DFT results

formula, symmetry, method, remark, ΔEf [eV atom⁻¹], observed
SnGe2SSe2, P3m1, DFT-r2SCAN, -, -0.2, -
Cr3WB4, Pc, SevenNet-0 (machine-learned potential), -, -0.6, -
Al2C, P63/mmc, DFT-r2SCAN, -, -0.1, -
PbZnSe2, P63mc, rev-vdW-DF2, -, -0.5, -
NiAs-type NbS, -, DFT (LDA), doubtful: it includes the strain energy of another functional's geometry, -1.2, -
CrV5, P63/mmc, DFT-PBEsol, -, 0.1, -
Sc4FeRh3, I4/mmm, DFT-PBEsol, -, -0.8, -
monoclinic ZnAs2, -, r2SCAN+rVV10, -, -0.2, formation enthalpy -7.6 kcal/mol (298 K)